Calculated properties

RbNa2As(011) surface (Pmmn, orthorhombic) by r²SCAN (remark: on (011), C next to Na and Rb, H to As, Na and Rb) => CH4 dissociation barrier relative to the adsorbed molecule at the r2SCAN level 1.39 eV, r2SCAN E_act for surface dissociation of CH4 (gas-phase initial state) 1.3 eV, TS energy for CH4 bond scission calculated with the r2SCAN meta-GGA 1.30 eV
TaNbSi(210) surface (Pnma, orthorhombic) by r²SCAN (remark: on (210), C next to Nb, H to Nb and Ta) => CH4 dissociation barrier relative to the adsorbed molecule at the r2SCAN level 0.35 eV, r2SCAN E_act for surface dissociation of CH4 (gas-phase initial state) 0.18 eV, TS energy for CH4 bond scission calculated with the r2SCAN meta-GGA 0.18 eV
Sc3Hf2Sn3 (Pnma), (011) surface by r²SCAN (remark: on (011), next to Hf and Sc) => CH4 dissociation barrier relative to the adsorbed molecule at the r2SCAN level 0.67 eV, r2SCAN E_act for surface dissociation of CH4 (gas-phase initial state) 0.41 eV, TS energy for CH4 bond scission calculated with the r2SCAN meta-GGA 0.41 eV
ordered Ga0.875Al0.125Sb(110) surface (F-43m, cubic) by r²SCAN (remark: on the Ga3AlSb4 side of (110), C next to Al, H to Al and Sb) => CH4 dissociation barrier relative to the adsorbed molecule at the r2SCAN level 1.52 eV, r2SCAN E_act for surface dissociation of CH4 (gas-phase initial state) 1.44 eV, CH4 dissociated-state energy with the fragments next to each other (r2SCAN meta-GGA) 0.49 eV, TS energy for CH4 bond scission calculated with the r2SCAN meta-GGA 1.44 eV
TaNbIr (Cmmm), (001) surface by r²SCAN (remark: on the Nb6Ir5 side of (001), next to Nb) => CH4 dissociation barrier relative to the adsorbed molecule at the r2SCAN level 0.28 eV, TS energy for CH4 bond scission calculated with the r2SCAN meta-GGA -0.02 eV
Ag2HgGeTe3Se(010) surface (Cm, monoclinic) by r²SCAN (remark: on (010), C next to Ag, H to Ag and Te) => CH4 dissociation barrier relative to the adsorbed molecule at the r2SCAN level 2.13 eV, r2SCAN E_act for surface dissociation of CH4 (gas-phase initial state) 2.01 eV, TS energy for CH4 bond scission calculated with the r2SCAN meta-GGA 2.01 eV
Nd7VO4Se8 (Pbam), (010) surface by r²SCAN (remark: on (010), C next to Nd, H to O) => CH4 dissociation barrier relative to the adsorbed molecule at the r2SCAN level 1.35 eV, r2SCAN E_act for surface dissociation of CH4 (gas-phase initial state) 1.08 eV, CH4 dissociated-state energy with the fragments next to each other (r2SCAN meta-GGA) 1.06 eV, TS energy for CH4 bond scission calculated with the r2SCAN meta-GGA 1.08 eV
IrIn31Sb32(010) surface (Cm, monoclinic) by r²SCAN (remark: on the IrIn15Sb16 side of (010), next to Ir) => CH4 dissociation barrier relative to the adsorbed molecule at the r2SCAN level 0.26 eV, r2SCAN E_act for surface dissociation of CH4 (gas-phase initial state) 0.06 eV, CH4 dissociated-state energy with the fragments next to each other (r2SCAN meta-GGA) -0.41 eV, TS energy for CH4 bond scission calculated with the r2SCAN meta-GGA 0.06 eV
Rh3Bi14(111) surface (Fddd, orthorhombic) by r²SCAN (remark: on the RhBi side of (111), next to Rh) => CH4 dissociation barrier relative to the adsorbed molecule at the r2SCAN level 0.82 eV, r2SCAN E_act for surface dissociation of CH4 (gas-phase initial state) 0.64 eV, CH4 dissociated-state energy with the fragments next to each other (r2SCAN meta-GGA) 0.38 eV, TS energy for CH4 bond scission calculated with the r2SCAN meta-GGA 0.64 eV
luzonite-type In0.25Ga0.75As(100) surface by r²SCAN (remark: on (100), C next to Ga, H to As) => CH4 dissociation barrier relative to the adsorbed molecule at the r2SCAN level 1.92 eV, r2SCAN E_act for surface dissociation of CH4 (gas-phase initial state) 1.86 eV, CH4 dissociated-state energy with the fragments next to each other (r2SCAN meta-GGA) 0.23 eV, TS energy for CH4 bond scission calculated with the r2SCAN meta-GGA 1.86 eV
Y2Rh2Si(11-1) surface (C2/c, monoclinic) by r²SCAN (remark: on (11−1), C next to Rh and Y, H to Rh) => CH4 dissociation barrier relative to the adsorbed molecule at the r2SCAN level 0.88 eV, r2SCAN E_act for surface dissociation of CH4 (gas-phase initial state) 0.66 eV, TS energy for CH4 bond scission calculated with the r2SCAN meta-GGA 0.66 eV